{"compound": "half-Heusler MgPdSb", "space_group": "No. 216", "method": "DFT (r2SCAN)", "r2SCAN resistivity of a square wire of width 8 nm at room temperature [μΩ-cm]": 21.7}
{"compound": "Mo₃SiP₂", "space_group": "No. 189", "method": "DFT (r2SCAN)", "r2SCAN resistivity of a square wire of width 8 nm at room temperature [μΩ-cm]": 19.6}